Computed values

crystal; space group; system; theory; remark; result
Cd2 In1 Na1 S4(100) surface; I-42m; 12.1 Å film; GGA-PBEsol; -; calculated band gap 1.34 eV
Ni3 O4; Cmmm; -; r²SCAN; "not the ground state; doubtful"; "lattice constant a 5.839 Å; lattice constant b 7.884 Å; lattice constant c 2.854 Å"
ordered Hf0.5Zr0.5Ge; R-3m; neutral Hf vacancy, 52-atom cell; r²SCAN; -; density of states within about 0.4 eV of the Fermi level 0.299 states/eV per atom
uranium nitride chloride(100) surface; P4/nmm; 3.8 Å film; GGA-PBEsol; doubtful; work function 3.78 eV
Bi1 Cs1 Na1 Tl1; R3m; -; MS0; -; "calculated widest gap near the Fermi level 0.592 eV; calculated gap between filled and empty levels 0.592 eV"
Ta2WMoO11; R3m; sheet, 2 layers; HSE; -; calculated smallest direct gap 4.173 eV
V3Fe3Al2; R3m; neutral Fe vacancy (site 3 of 3), 32-atom cell, from the pure elements; r²SCAN; doubtful; defect formation energy 2.47 eV
Al3 Ga1 N3 P1; Amm2; neutral P vacancy, 64-atom cell, from the pure elements; BEEF-vdW; doubtful: it includes the strain energy of another functional's geometry; defect formation energy -0.34 eV
Rb2NiS2; Immm; -; r²SCAN; -; "calculated widest gap near the Fermi level 0.966 eV; calculated gap between filled and empty levels 0.966 eV"
Cu1 Mo1 Ti1 Zr1; F-43m; substitutional Mn impurity at the Ti site, 1 in 8; optB86b-vdW; doubtful: it includes the strain energy of another functional's geometry; substitution energy 1.13 eV
C1 Nb1 Sn1 Ti1; P-6m2; substitutional Pb impurity at the Sn site (next to 6 Nb and 6 Sn), 1 in 8; GGA-PBEsol; -; substitution energy 0.79 eV
Al1 Sr1(11-20) surface; R-3m; 11.2 Å film; HSE; -; work function 3.14 eV